Calculated properties

DFT-r2SCAN predicts that O7Sc2Ti2 (Cm) has a formation energy per atom of -3.5 eV per atom.
DFT-HSE06 predicts that B6CrLi2MgP12Re2 (Cmc21) has a computed VBM–CBM gap of 1.3 eV.
r²SCAN+U+rVV10 gives NiO2 (Pnma) a density of 5.66 g/cm^3 and a formation energy ΔE_cp relative to the most competing phases of 186 meV atom⁻¹.
strained cells' levels (r²SCAN, without spin-orbit coupling) predicts that GaO6PbSb (P42nm) (temperature: 300, bands: hse06, carriers: electrons, doping: 19) has a conduction-band deformation potential of 8.9 eV.
HSE06+D3 gives AsCuSeTe (Pnma) a formation energy per atom of -0.1 eV per atom.
DFT-r2SCAN gives Cu4GdMn (Cmmm) (remark: the magnetic order is undecided) a magnetic moment of 0.0 μB per atom.
Boltzmann equation in PET-MAD, on a structure that the potential relaxed and DFT didn't, with Si's mass set to 65.4 gives P2SiZn (I-42d) (temperature: 300, mass of: Si, mass: 65.4) an orientationally averaged κ_ph at T = 300 K from the BTE with a machine-learned force field and an artificial mass for one element of 35.17 W/(m K), a κ_L along the highest-κ_L direction with one element's mass modified (BTE, MLIP, 300 K) of 35.43 W/(m K), a phonon thermal conductivity κ_ph in the lowest-κ direction at 300 K, from the Boltzmann equation with an ML potential and a modified mass for one element of 34.65 W/(m K), a MLIP-BTE phonon thermal conductivity anisotropy factor (highest/lowest direction) at 300 K with one element's atomic mass modified of 1.02, an isotopically pure κ_lat at 300 K (orientational average, phonon BTE, machine-learned force field, mass substitution on one element) of 36.73 W/(m K) and an average phonon linewidth-to-frequency ratio at 300 K from the Boltzmann transport equation using a machine-learned potential with the mass of one element altered of 0.80 %.
r²SCAN+rVV10 predicts that Lu4Bi3Te (Pm-3m) has a computed VBM–CBM gap of 0.0 eV.
DFT-HSE06 predicts that HfO8W2 (P-3m1) has an in-plane ⟨m_h*⟩ (HSE06) of 4.28 mₑ.
Boltzmann equation in PET-OMat, on a structure that the potential relaxed and DFT didn't gives LaLuO6V2 (Pmc21) (temperature: 300) an off-diagonal share of the lattice thermal conductivity at 300 K in an MLIP-based BTE calculation of 19.75 %, a Γ_4ph/Γ_total of heat-carrying modes (300 K, BTE, ML potential) of 8.5 %, a Λ_50 at 300 K (phonon BTE, MLIP) of 19.8 nm, an a-axis lattice thermal conductivity at 300 K (BTE, machine-learned potential) of 2.36 W/(m K), a lattice thermal conductivity κ_b at 300 K from BTE calculations with an ML potential of 3.33 W/(m K) and a phonon thermal conductivity along the c axis at 300 K from the BTE with an ML potential of 2.98 W/(m K).
r²SCAN+U predicts that BaSr3Mn4O12 (R-3m) has a volume per atom of 11 Å³/atom.
r²SCAN+rVV10 predicts that the I4MgMo3Te4 (11-20) surface (R3m) has a surface formation energy of 0.5 J/m^2.
DFT-HSE06 gives Hg2Mo2O7 (P-1) a computed E_g (direct) of 3.18 eV and a computed band gap with SOC of 3.07 eV.
DFT-HSE06 gives As2Ge5Zn (P-4m2) a formation energy per atom of -0.1 eV per atom.
G0W0@r²SCAN gives InZn (P63/mmc) an inelastic lifetime τ of 2 eV electrons in the G0W0 approximation of 12.0 fs, an electron IMFP at 2 eV (G0W0) of 16.4 nm, an electron IMFP at 5 eV (G0W0) of 3.6 nm, a G0W0 quasiparticle lifetime of holes 2 eV below the Fermi level of 9.0 fs and a G0W0 hole inelastic mean free path at 2 eV of 10.1 nm.
DFT-r2SCAN gives CuGeOs5V3 (R3m) (remark: with spin-orbit coupling) a formation energy ΔE_cp relative to the most competing phases of 54 meV atom⁻¹.